Calculated properties

Crystal, Space group, System, Functional, Remark, top zone-centre optical mode [cm-1]
orthorhombic Si3CSn2, "Imm2, No. 44", +0.75% biaxial strain in the (100) plane, PET-OMAD-S (machine-learned potential), without LO-TO splitting, 528